Calculated properties

H interstitial near the amorphous Y2O3/amorphous SiO2 interface, 1.3 Å from interface 1 in a-SiO2, bonded to 1 O for q = +1 and to 1 Si for q = -1 by HSE (remark: one site in one model; this method missed its lab check) => Fermi contact coupling of 1H at the atom carrying the most spin, charge state 0 1420.2 MHz
interstitial H near the amorphous SiO2/β-Ga2O3(010) interface, 3.4 Å from interface 1 in a-SiO2, bonded to 1 O for q = +1 and to 1 Si for q = -1 by HSE (remark: one site in one model; this method missed its lab check) => Fermi contact coupling of 1H at the atom carrying the most spin, charge state 0 1453.3 MHz